Simulation summary

| Formula | System | Functional | Remark | Result |
|---|---|---|---|---|
| amorphous SiO₂ surface with 4.1 OH groups per nm² | band of the Si-O stretch of OH bonded to Si (mixed with the bend of OH bonded to Si; motion of the slab's own bonds; the lower in wavenumber of 2 such; one mode per cell) at the reacting site after the step O-H* + SiCl4 → O-SiCl3* + HCl, cell area 1.5 nm² | GGA-PBEsol | not checked against measurements; one small patch, and a learned potential made the glass; another conformer than in r2SCAN+rVV10; the product may have lower forms | IR band intensity per simulation cell (electric field along the surface normal) 55 km/mol |
| otherwise H-covered Si(110) | band of the symmetric C-H stretch of CH3 bonded to Si (one mode per cell) at the reacting site after the step SiH3CH3(g) → SiH2CH3* + H* (at two bonded surface atoms (bare Si and bare Si)), 1.3 nm² cell | r2SCAN+rVV10 | not checked against measurements; the product may have lower forms | IR band intensity per simulation cell (electric field along the surface normal) 1.9 km/mol |
| clean amorphous InGaZnO₄ surface | band of the rock of CH3 bonded to Al (mixed with the Al-C stretch of CH3 bonded to Al; the 3rd highest in wavenumber of 4 such; one mode per cell) at the reacting site before the step AlMe2* → AlMe* + Me* (earlier: AlMe3 monomer dissociates at its bond to Me), cell area 1.2 nm² | GGA-PBEsol | not checked against measurements; one small patch, and a learned potential made the glass; rough, from few k-points | total in-plane IR intensity per cell (both components added) 12 km/mol |